First-principles data

At the DFT (PBEsol) level, Ta11Cr [Cmmm] shows a volume per atom of 17.2 Å³/atom.
At the SevenNet-0 (machine-learned potential) level, PbSi6C3Ge4 [Cm] shows a formation energy of 0.16 eV atom⁻¹.
According to RPA@r2SCAN, Na2InBO4 [I-4] (remark: doubtful: it includes the strain energy of another functional's geometry) has a formation energy of -2.06 eV atom⁻¹.
According to SevenNet-l3i5 (machine-learned potential), Sc3PbO [Pm-3m] has a frequency of the lowest Γ-point optical mode (negative values denote imaginary frequencies) of 109.0 cm-1.
At the DFT (r2SCAN) level, CuGa3 [Cmmm] (remark: doubtful: it relaxed to a cell whose proportions differ from the given one's by over 8%) shows a formation energy of 0.11 eV atom⁻¹.
At the SG4 level, PdPt2Sb2 [R-3m] (+2% axial strain in the [11-20] direction) shows a volume per atom of 19.4 Å³/atom.
At the PET-OMat-S (machine-learned potential) level, GaAlB2As4 [Imm2] shows a bulk elastic modulus of 84 GPa.
According to hybrid DFT (HSE06), Cu4Zn3 [Immm] (at 5 GPa) has a D(E) averaged from about 0.2 eV below to about 0.2 eV above E_F of 0.228 states/eV per atom.
At the HISS level, GaAl3P2As2 [Amm2] (-0.8% biaxial strain in the (010) plane) shows a calculated bandgap energy of 2.16 eV.
At the rev-vdW-DF2 level, Te3As4 [R-3m] (uniaxial strain ∥ [0001]: +3%, transverse dimensions constant) (remark: doubtful: the k-mesh, or the interpolation on it, may be too coarse) shows a D(E) averaged from about 0.4 eV below to about 0.4 eV above E_F of 0.201 states/eV per atom.
At the DFT (r2SCAN) level, CoIr2In3 [P-3m1] (remark: doubtful) shows an arithmetic mean of the Voigt and Reuss shear moduli of 48.84 GPa, a VRH Young's modulus of 133.4 GPa, a second-order elastic constant C11 of 259.4 GPa, a second-order elastic constant C12 of 129.0 GPa, a second-order elastic constant C13 of 109.4 GPa and a second-order elastic constant C33 of 271.3 GPa.
According to DFT (r2SCAN), cubic KNbO3 (at 12 gigapascals) has a calculated bandgap energy of 2.08 eV.
According to DFT (r2SCAN), CoSnH6 [R-3] has a D(E) averaged from about 0.2 eV below to about 0.2 eV above E_F of 0.144 states/eV per atom, an arithmetic mean of the Voigt and Reuss shear moduli of 33.90 GPa, a VRH Young's modulus of 79.89 GPa, a second-order elastic constant C11 of 82.65 GPa, a second-order elastic constant C12 of 5.09 GPa and a second-order elastic constant C13 of 20.47 GPa.
According to DFT (PBEsol), In2Bi [Fm-3m] (remark: doubtful) has a ⟨v_F⟩ of 5.517 10⁵ m/s.
According to SCAN+rVV10, CaLaAuGa [P-43m] (remark: doubtful: it includes the strain energy of another functional's geometry) has a formation energy of -0.76 eV atom⁻¹.
At the hybrid DFT (HSE06) level, Ti3Se4 [C2/m] (at 6 gigapascals) (remark: doubtful: a missing or small moment may come from starting with too little spin, or none) shows a maximum local spin moment of 0.005 Bohr magnetons.